First-principles data

formula  space group  case  functional  remark  result
ScHfCu  I4mm, tetragonal  neutral vacant copper site, 27-site supercell, all Δμ = 0 relative to the elemental phases  r²SCAN  -  E_f 1.02 eV
ZrAu3  Pmmn, orthorhombic  neutral vacant gold site (site 1 of 2), 32-atom supercell  r²SCAN  -  average outward movement of the atoms coordinating the defect site -0.062 Å; displacement d_max of the most displaced host atom 0.103 Å
Mg3MnN3  Cmcm, orthorhombic  substitutional phosphorus on the nitrogen site (6-fold site), 1/12 substitution  PBEsol  doubtful: it relaxed to a cell whose proportions differ from the given one's by over 8%  substitution energy E_sub 2.62 eV
Nb3Al8(100) slab  C2/m, monoclinic  4.6 Å thick  PBEsol  -  surface energy per unit area 2.00 J m-2
Ag2PO4  I4/mmm, tetragonal  -  r²SCAN  -  lattice constant a 7.296 Å; c 8.998 Å
NbMo2  P-3m1  (10-10) surface, 7.8 Å film  r²SCAN  -  mean nearest-neighbour (NN) spacing 2.630 Å; film thickness (nucleus to nucleus) 6.299 Å; smallest interatomic separation 2.560 Å
Y4TeSe2  R-3m, rhombohedral  -  PET-OMat-S (machine-learned potential)  -  G_Hill 31.48 GPa; VRH Young's modulus 80.69 GPa; elastic stiffness coefficient c11 101.4 GPa; elastic stiffness coefficient c12 27.02 GPa; elastic stiffness coefficient c13 50.83 GPa; elastic stiffness coefficient c33 96.40 GPa
Nb5Se4(110) slab  I4/m, tetragonal  20.9 Å thick  MVS  -  work function 3.76 eV
Sc4InBiO  P21/m  -  PBEsol  doubtful: it relaxed to a cell whose proportions differ from the given one's by over 8%  N(E) within ~0.4 eV of EF 0.788 states/eV per atom
RuNi2Pt2Pd  I-4m2, tetragonal  -  HSE12  -  spin polarisation in the vicinity of the Fermi level -11.14 %; largest atomic spin magnetic moment 2.145 Bohr magnetons
TiCo4Au  F-43m, cubic  -  MS0  doubtful  N(E) within ~0.4 eV of EF 0.833 states/eV per atom; spin polarisation in the vicinity of the Fermi level -47.69 %; largest atomic spin magnetic moment 1.621 Bohr magnetons
ZrTiSe2Te2  P2/m  sheet, 1 layer  LDA  -  N(E) within ~0.2 eV of EF 0.316 states/eV per atom
ordered In0.5Ga0.5Sb(110) slab  I-42d, tetragonal  8.9 Å thick  WC  doubtful: it includes the strain energy of another functional's geometry  surface energy per unit area 0.51 J m-2
Ga6PSb5  P3m1, trigonal  neutral vacant antimony site (site 1 of 5), 36-atom supercell  r²SCAN  -  calculated HOMO-LUMO gap 0.000 eV
La3CoGa3Ge2  P-62m, hexagonal  -  SOGGA  -  net spin moment 0.03 μB/atom
La8Al2Ge  C2/m  (100) surface, 8.8 Å film  HSE06  -  work function 2.69 eV